Rh6Mg5Sb (Immm, orthorhombic) by the RPA on a reaction (on r2SCAN's orbitals) → energy to give off solid Mg by the RPA 0.92 eV per Mg atom
Mg8Pt2Sn (C2/m) by the RPA on a reaction (on r2SCAN's orbitals) → energy to give off solid Mg by the RPA 0.14 eV per Mg atom